Simulation summary

formula  symmetry  case  method  remark  result
hydrogen interstitial (H_i) in amorphous InGaZnO4  -  168-atom supercell, sample 1  r2SCAN + transition-state theory  a learned potential made the glass; not checked against measurements  proton-to-deuteron diffusion coefficient ratio at 400 °C 1.5
a free-standing (111) film of 10 cation layers cut from polar orthorhombic (Pca21) HfO2  -  polar axis c, with 1 × (OH⁻ added on the positive face and H⁺ added on the negative face) per 45 Å² cell  r2SCAN+rVV10  not checked against measurements  mean Bader charge of the cations in cation layer 1 from the face the polarization points toward 2.64 e; mean Bader charge of the cations in cation layer 2 from the face the polarization points toward 2.66 e; mean Bader charge of the cations in cation layer 3 from the face the polarization points toward 2.67 e; mean Bader charge of the cations in cation layer 4 from the face the polarization points toward 2.66 e; mean Bader charge of the cations in cation layer 5 from the face the polarization points toward 2.66 e; mean Bader charge of the cations in cation layer 6 from the face the polarization points toward 2.66 e
a-InGaZnO (In:Ga:Zn = 1:4:1)  -  Zn atom (bonded to 4 O; 2.77 Å from the defect) at an O vacancy with one H 2.5 Å away (charge +1; as H on metal; the missing O was bonded to 3 Ga; the metals nearest to the vacant site are Ga at 1.8 Å, Ga at 2.2 Å, Ga at 2.3 Å, Zn at 2.8 Å and Ga at 3.1 Å)  HSE06 on r2SCAN geometries  such values missed their lab check; a learned potential made the glass  ⁶⁷Zn C_Q 26.7 MHz
amorphous InGaO_x (In/Ga = 1/5)  -  Ga atom (bonded to 4 O; 2.62 Å from the defect) at interstitial H (charge -1; as H on metal; nearest metals Ga at 1.6 Å, Ga at 1.9 Å, Ga at 2.6 Å, Ga at 2.9 Å and Ga at 3.0 Å)  r2SCAN  not checked against measurements; a learned potential made the glass; usually not the lowest form at this charge; without the cell's charged background, about 0.2 eV higher per unit of positive charge; with the core hole its sign may differ  Ga 1s BE shift (initial state only) vs. mean Ga BE of the defect-free film -0.26 eV; initial-state contribution to the Ga 1s binding energy shift, referenced to the same atom with no defect present -0.18 eV
Al-substituted diamond (Fd-3m, Al/(Al+C) = 1.56%, Al content 2.8×10²¹ cm⁻³)  -  regularly spaced neutral dopants, constrained to the pristine r2SCAN cell, no SO coupling  LAK on r2SCAN geometries  not checked against measurements; its carriers are neither clearly free nor bound; the valence band edge is ill-defined  theoretical mean energy of the in-gap dopant band (minority spin, VBM = 0) 0.26 eV; theoretical onset of the impurity band in the gap (minority spin, VBM set to zero) 0.01 eV; theoretical in-gap impurity band (IB) upper edge for minority spin (VBM = 0) 0.64 eV; occupancy of the minority-spin in-gap impurity band 70 %; Al character of the minority-spin in-gap impurity band 13 %; projection of the spin-down (minority) in-gap impurity band onto the atoms adjacent to Al 34 %
gaseous AlH(NH2)2  -  name: diamidohydridoaluminium  binary-encounter-Bethe (BEB) theory on G0W0 levels//ωB97X-D3(BJ)  this method missed its lab check  total electron ionization (EI) cross-section maximum 9.08 Å²
Mo  Im-3m, No. 229  H_i–P_Mo defect pair, 108-site supercell, pair separation 2.91 Å, 2 common host neighbors, H coordinated by 4 Mo  r2SCAN  not checked against measurements  binding energy of the complex (positive if association is favoured) 0.055 eV
4H-SiC  P63mc  B on Si's site next to Ge on Si's site, 4H polytype, charge -1, on the Si site with 4 C at 1.89 to 1.90 Å, atom: Ge with 4 C at 1.96 to 1.98 Å, part of the defect  PBEsol ΔSCF on r2SCAN geometries  such values missed their lab check  Ge 2p binding energy minus that of germanium substituting for silicon in charge state 0 -0.49 eV
the reaction Ta(CH3O)4(NH)* + H* → Ta(CH3O)3(NH)* + CH3OH* on N-terminated ε-TaN(10-11)  -  -  r2SCAN+rVV10//rev-vdW-DF2  the same calculation in rev-vdW-DF2 missed its lab check; only an estimate, as no saddle converged  barrier height from the separately adsorbed reactants 1.46 eV
aqueous hydrolysis of the Si-O bond joining Si(C2H5)(CH3)2 and OSiH3 in a silylated-oxide or low-k-film cluster model, with water as the only reagent  -  direct pathway with no adduct intermediate, in pure water, 3 extra water molecules treated explicitly  PBE0-D3(BJ)/SMD//B3LYP-D4  this method missed its lab check  maximum Gibbs energy rise from the reactants or any minimum to a later transition state at 25 °C 136.7 kJ/mol; log10 of the pseudo-first-order Eyring rate constant per bond in s⁻¹ at 25 °C in pure water -11.2
(111) face of bare aluminum  -  ordered monolayer of the alcohol C4H10O (R-OH → RO* + ½ H2, R = butyl), 3.63 molecules/nm², 1 per cell  rev-vdW-DF2  not checked against measurements  work function Φ of the uncoated substrate 4.25 eV
step from cyclo[CCH2CH2CHCCH2CHCH]* and O* (initial state) to cyclo[CCH2CHCHCCH2CHCH]* and OH* (final state) on the Rh(100) facet  -  -  rev-vdW-DF2  -  r(C···H) of the scissile bond in the transition structure 1.36 Å; dTS(H-O), forming bond 1.21 Å; imaginary frequency of the transition state (magnitude, rigid slab) 1279 cm^-1; net Bader charge of the adsorbate at the transition state -0.97 e; ΔE_ZPE‡ for the forward reaction -0.14 eV
Ge(110), with one H on each top Ge atom  -  etch step (*Ge)(*GeH)2GeH + HBr(g) → (*GeH)2GeHBr + *GeH (HBr breaking the Ge-Ge back bond), 1.36 nm² cell  transition-state theory on rev-vdW-DF2//r2SCAN+rVV10  r2SCAN+rVV10 missed its lab check on barriers  log10 of the reaction rate per free site in s⁻¹ from the gas phase at 1 Torr and 25 °C -23.9; log10 of the reaction rate per free site in s⁻¹ from the gas phase at 1 Torr and 250 °C -12.3; log10 of the reaction rate per free site in s⁻¹ from the gas phase at 1 Torr and 600 °C -5.9; log10 of the elementary-step rate constant in s⁻¹ from the adsorbed state at T = 25 °C -17.2; log10 of the elementary-step rate constant in s⁻¹ from the adsorbed state at T = 250 °C -4.5
rutile TiO2  P4_2/mnm, No. 136  Fe replacing Ti, charge -1, spin 5/2, about D2h symmetry, nucleus: Ti with 6 O at 1.92 to 2.00 Å, 2.96 Å from the atom with the most spin, mean of 2 alike  r2SCAN on HSE06 geometries  hardly checked against measurements for such a metal; in a test radical the isotropic part was over 25% off the all-electron value  ⁴⁷Ti isotropic hyperfine coupling constant -0.60 MHz; A_dip(⁴⁷Ti) (A∥ = A_iso + 2A_dip) -0.18 MHz
bromellite (BeO)  -  interstitial H atom, spin magnetic moments of 1 and 0 μB in charge states 0 and -1, respectively  HISS  one charge is never the lowest (negative U); such values missed their lab check  Franck–Condon energy EFC in final charge state 0, from the ground-state geometry of initial charge state -1 2.68 eV; mean number of phonons emitted (Huang–Rhys factor) on relaxing in charge state 0 from the charge -1 geometry 27; 1D effective phonon energy ħΩ, charge 0, 0/-1 CCD 95 meV; Franck–Condon energy EFC in final charge state -1, from the ground-state geometry of initial charge state 0 2.71 eV; mean number of phonons emitted (Huang–Rhys factor) on relaxing in charge state -1 from the charge 0 geometry 26; 1D effective phonon energy ħΩ, charge -1, 0/-1 CCD 100 meV
B substituting for Si at the metastable form of the coincidence interface of C54 TiSi2(001) with N-terminated TiN(111)  -  substituting for Si 0.7 Å from the interface plane, one solute atom per 1.38 nm², matched at 7:19 surface cells, rotated by 4.2°, TiN strained by -3.1% and -3.6%, with a the shortest axis and c the longest  r2SCAN  not checked against measurements; an idealized interface, with no sites tried inside the TiN; the clean interface may be only metastable; the solute relaxes over 1 Å off that site  segregation energy relative to a substitutional site in bulk TiSi2 (negative = favorable segregation) -1.59 eV
outward hopping of atomic O at the Pd(111) facet  -  O coverage 10.1 atoms/nm² (6 per cell), most weakly bound atom moving from its most stable subsurface site (depth ≤ 2.15 Å) to its most stable surface site, the rest staying adsorbed  RPBE on rescaled rev-vdW-DF2 geometries  not checked against measurements; a host atom moved far off its site; metastable, as a structure with a displaced host atom lies lower; the highest saddle may be that of a move along the surface; the saddle leads to a state with another adatom moved  overall activation energy (no ZPE) 0.64 eV
otherwise H-covered AlN(0001)  -  reaction Ga(C2H5)3(g) + NH2* → NH(Ga(C2H5)2)* + C2H6(g) (exchange with a surface group; the two bonds swap partners) at a surface Al atom, H on three top atoms in four, a neighbouring Al bears H, 1.00 nm² cell  r2SCAN+rVV10  the surface rearranged as it relaxed  length of the newly formed Ga-N bond in the product 1.88 Å
CO adsorbed on Al/Co-terminated CoAl(110) precovered with 13.2 Al per nm²  -  0.91 nm² cell  rev-vdW-DF2  -  nearest surface Al distance from adsorbate C 2.00 Å; nearest surface Al distance from adsorbate O 1.94 Å; C–O bond length in the adsorbate 1.45 Å
V_C near the interface of SiO2 on the polar faces of 4H-SiC, model 3  -  SiC side of interface 1 between Si-face 4H-SiC(0001) and SiO2, depth 3.8 Å, site with bonds to 4 Si  TASK  one site in one model; the same calculation in HSE06 missed its lab check  effective electron correlation energy, U_eff, of the defect in charge state +1 0.18 eV; effective electron correlation energy, U_eff, of the defect in charge state 0 1.26 eV; effective electron correlation energy, U_eff, of the defect in charge state -1 -0.07 eV
monoclinic Ga2O3  -  pair made of Ca replacing Ga and C replacing O, charge 0, spin 1/2, on the O site with 3 Ga at a mean 1.91 Å and the Ga site with 6 O at a mean 2.00 Å, about C1 symmetry, nucleus: Ga with 6 O at 1.90 to 2.08 Å, 4.45 Å from the atom with the most spin  PBEsol on HSE06 geometries  the isotropic part lacks core polarization  A_iso(⁶⁹Ga) 34.8 MHz; axial hyperfine coupling constant b of ⁶⁹Ga (with A∥ = a + 2b) 1.53 MHz
pre-reaction complex of the gas-phase ligand exchange SiH3N(CH3)2 + SnCl4 → SiH2ClN(CH3)2 + SnHCl3  -  singlet state  ωB97X-D3(BJ)  -  r_Si–H (bond cleaved in the reaction) 1.47 Å; Mayer bond order (MBO) of the Si–H bond cleaved during the reaction 0.97; r_Sn–Cl (bond cleaved in the reaction) 2.33 Å; Mayer bond order (MBO) of the Sn–Cl bond cleaved during the reaction 0.90; separation of the silicon and chlorine atoms between which the reaction forms a bond 3.20 Å; MBO(Si–Cl) for the bond formed during the reaction 0.06
H_O in a-GaSnO (Ga:Sn = 1:1)  -  total charge +1, r(H–Ga)₁ = 1.54 Å, r(H–Ga)₂ = 2.11 Å, r(H···O) = 2.35 Å to the nearest O  r2SCAN  a learned potential made the glass; this method's wavenumbers just missed their lab check  largest harmonic wavenumber of the hydrogen vibrations 2033 cm^-1; QTAIM charge of H -0.43 e
a-InGaZnO (In:Ga:Zn = 5:1:6)  -  O vacancy holding one H (charge 0; as H on metal; the missing O was bonded to 2 In and 2 Zn; nearest metals In at 1.6 Å, In at 2.1 Å, Zn at 2.3 Å, Zn at 3.1 Å and Zn at 3.5 Å)  HSE06 on r2SCAN geometries  not checked against measurements; a learned potential made the glass; it may ionize in a larger cell; this form is never the stable one in HSE06  standard deviation of the full EPR spectrum due to In, Ga and H hyperfine splittings 771.9 mT; standard deviation of the full EPR spectrum due to In, Ga and H hyperfine splittings excluding the largest-contributing nucleus 9.9 mT; participation ratio (PR) of the spin density as a fraction of a roughly 160-atom cell 0.022